Simulation summary

crystal & symmetry & case & method & remark & result \\
\hline
CsKHCl & P4mm & +2.4% uniaxial strain along [001] & GGA-PBEsol & - & electron effective mass m* 0.88 m_0 \\
K4Cl3Br & #47 & +1.2% (010) biaxial strain & WC & - & calculated minimum direct energy gap 4.696 eV \\
HfZr2SnSe8 & #8 & in the unit cell of HfZr2SnS8 & r2SCAN+D3(BJ) & - & ⟨d_NN⟩ 2.635 Å; mean distance d_avg of the 3 nearest atoms from the Se site 2.650 Å \\
LuScSi2O7 & #5 & - & GGA-PBEsol & - & volume per atom 11.9 Å³ per atom \\
VNi2Si & Fm-3m & - & SevenNet-l3i5 (machine-learned potential) & without LO-TO splitting & top zone-centre optical mode 266 1/cm \\
HfZrSn2S8 & - & two-dimensional (2D) nanosheet & HSE & - & calculated minimum direct energy gap 2.412 eV \\
BaCaVO4 & #107 & - & GGA-PBE & - & volume per atom 13.8 Å³ per atom \\
Mg2SnSiN4 & #82 & - & PBE+D3 & - & electron effective mass m* 0.27 m_0 \\